{"compound": "wurtzite AlN", "space_group": "#186", "system": "Zn–Zn complex (Zn_Al–Zn_Al), charge +1, spin 3/2, about Cs symmetry, nucleus: N with 3 Al at 1.89 to 1.91 Å and 1 Zn at 2.17 Å, with the most spin, mean of 2 alike", "method": "HSE06", "l = 1 component of the spin population in the atom's PAW sphere [electrons]": 0.392}